DFT results

YNi4As2 [P42/mnm, tetragonal] / PBE / a-axis length 7.237 Å / lattice constant c 3.779 Å
AgCuBr2 [P3m1], +0.5% biaxial strain in the (0001) plane / GFN1-xTB (tight binding) / total energy per atom referenced to zero strain 0.205 meV per atom / average of the two in-plane principal stresses (tension taken as positive) 0.231 GPa
CdZnSeTe [R3m] / revPBE+D3(BJ) / V/N 28.0 Å^3/atom
HfMn6Sn6 [P6/mmm, hexagonal] / PBEsol / V/N 16.6 Å^3/atom